[HSE06 on r2SCAN geometries] a-InGaZnO4 model prepared by cooling at 270 K/ps, O atom (bonded to 2 In and 2 Ga at 1.85 to 2.48 Å), defect-free, quenched sample 6 (remark: such values missed their lab check; a learned potential made the glass): nuclear quadrupole coupling constant C_Q of ¹⁷O = -2.18 MHz
[transition-state theory on HSE06-D3(BJ)//r2SCAN+rVV10] amorphous SiO2 with 4.1 OH/nm², reaction [C2H3O2]* + Ru(cymene)(chd) → [C2H3O2]Ru(cymene)* + chd (Ru(cymene)(chd) = (1,3-cyclohexadiene)(p-cymene)ruthenium) at a full inhibitor layer of acetic acid (bound by AcOH + OH* → C2H3O2* + H2O; 3.4 per nm²), 1.45 nm² cell, gas at 10 Pa (remark: not checked against measurements; from a constrained structure, not a true saddle; one patch of a glass that a learned potential made; the products lie above the transition state; the slab has a lower form; with estimated vibrations): log₁₀ of the net reaction rate per surface site (s⁻¹) at 150 °C, side reactions ignored = -35.2, log₁₀ of the net reaction rate per surface site (s⁻¹) at 250 °C, side reactions ignored = -28.5, log₁₀ of the net reaction rate per surface site (s⁻¹) at 350 °C, side reactions ignored = -24.0
[r2SCAN meta-GGA] zinc blende Al0.75Sc0.25N doped with Ti on 18.8% of cation sites, charge-compensated by cation vacancies on 6.25% of cation sites, stress-free, one quasi-random Al24Sc12Ti9N48 cell (remark: not checked against measurements): a = 4.542 Å
[CCSD(T)//ωB97X-D3(BJ)] the gas-phase dissociative ionization e⁻ + MoS3 → MoS2⁺ + S + 2 e⁻ (remark: not checked against measurements; some of this molecule's thresholds have a large triples correction; spin-contaminated): thermodynamic threshold (T = 0 K) = 12.31 eV
[r2SCAN+rVV10] clean (100)-oriented TiN surface, reaction [CH3S]* + Ru(tmm)(CO)3 → [CH3S]Ru(tmm)(CO)2* + CO (Ru(tmm)(CO)3 = tricarbonyl(trimethylenemethane)ruthenium) at a full inhibitor layer of methanethiol (bound by MeSH → CH3S* + ½ H2; 6.2 per nm²), less one molecule per cell,, 1.78 nm² cell (remark: an unconfirmed saddle): interatomic distance between the reacting ruthenium and sulfur atoms at the transition state = 3.20 Å, interatomic distance between the reacting ruthenium and carbon atoms at the transition state = 2.71 Å
[LC-ωPBE-D3(BJ)/SMD//B3LYP-D4 with no outer waters and a literature proton hydration energy] aqueous acid–base equilibrium [MoO2(C2HO4)2(H2O)2] ⇌ [MoO2(C2H2O4)(C2O4)(OH)]⁻ + H⁺ + H2O, ligand, in any protonation state: oxalate (remark: the same calculation in ωB97M-V/SMD missed its lab check; the method's mean absolute error on like measurements is 4.1 log units): acid dissociation exponent at 25 °C = -8.6
[RPBE//rev-vdW-DF2] an adlayer of EtCp on Ni/Si-terminated NiSi(010) (axes b < a < c), 1.16 nm² cell (remark: not checked against measurements): E_f per adsorbate at 0.9 nm⁻² (average, referenced to CH4(g) and H2(g)) = 7.47 eV, E_f per adsorbate at 1.7 nm⁻² (average, referenced to CH4(g) and H2(g)) = 7.71 eV, E_f per adsorbate at 2.6 nm⁻² (average, referenced to CH4(g) and H2(g)) = 7.91 eV, E_f per adsorbate at 3.5 nm⁻² (average, referenced to CH4(g) and H2(g)) = 8.36 eV, E_f per adsorbate at 4.3 nm⁻² (average, referenced to CH4(g) and H2(g)) = 8.92 eV
[r2SCAN meta-GGA] MoSi2 [I4/mmm], free-standing 0.78 nm thick (001) film, 6 atomic layers, both faces Si-terminated and cut 1.29 Å above the next Mo layer, with 9.7 O atoms/nm² adsorbed in an ordered layer on the top face, 300 K, current along [010], by projection on atomic spheres (remark: partly reconstructed from the ideal cut): ballistic conductance fraction on the O adatoms = 3.4 %, fraction of the ballistic conductance carried by layer 1 from the top (Si) = 1.3 %, fraction of the ballistic conductance carried by layer 2 from the top (Mo) = 32.0 %, fraction of the ballistic conductance carried by layer 3 from the top (Si) = 1.3 %, fraction of the ballistic conductance carried by layer 4 from the top (Si) = 1.1 %, fraction of the ballistic conductance carried by layer 5 from the top (Mo) = 47.2 %